With DFT (PBEsol), we obtain for CdZn4Se2Te3 (#8) (remark: without LO-TO splitting) a highest phonon wavenumber at q = 0 (without LO–TO splitting) of 215 cm-1.

With DFT (PBEsol), we obtain for Li2HgSiSe4 (#121) (remark: without LO-TO splitting) a highest phonon wavenumber at q = 0 (without LO–TO splitting) of 434 cm-1.

With DFT (PBEsol), we obtain for Al2B3As3Sb2 (Imm2) (remark: without LO-TO splitting) a highest phonon wavenumber at q = 0 (without LO–TO splitting) of 593 cm-1.

With DFT (PBEsol), we obtain for NbMoSi (Pnma) (remark: without LO-TO splitting) a highest phonon wavenumber at q = 0 (without LO–TO splitting) of 457 cm-1.

Calculations on CsLiZrF6 (#149) with PET-MAD-S 1.6 (machine-learned potential) (remark: without LO-TO splitting) yield a highest phonon wavenumber at q = 0 (without LO–TO splitting) of 570 cm-1.

Calculations on Ru2Ni (#63) with PET-OMat-S (machine-learned potential) (remark: without LO-TO splitting) yield a highest phonon wavenumber at q = 0 (without LO–TO splitting) of 259 cm-1.

Calculations on HfAu5Zn4 (#123) with SevenNet-l3i5 (machine-learned potential) (remark: without LO-TO splitting) yield a highest phonon wavenumber at q = 0 (without LO–TO splitting) of 143 cm-1.

Calculations on CuAs2Se (#156) with DFT-LDA (remark: without LO-TO splitting) yield a highest phonon wavenumber at q = 0 (without LO–TO splitting) of 288 cm-1.